DFT results

PBE0-D3(BJ) predicts that the gas-phase reaction SiMe3F → SiMe3 + F has a Si-F distance to the leaving ligand in the reactant of 1.615 Å, a total Wiberg-Mayer bond order to the leaving ligand of 0.65, a relaxed force constant of the bond that breaks of 473 N/m, a Bader charge on the leaving ligand in the reactant of -0.87 e and an electronic dissociation energy to unrelaxed fragments of 649 kJ/mol. PBE0-D3(BJ) gives the gas-phase reaction SiF3(NH2) → SiF2(NH2) + F a Si-F distance to the leaving ligand in the reactant of 1.578 Å, a total Wiberg-Mayer bond order to the leaving ligand of 0.67, a relaxed force constant of the bond that breaks of 570 N/m, a Bader charge on the leaving ligand in the reactant of -0.85 e and an electronic dissociation energy to unrelaxed fragments of 666 kJ/mol.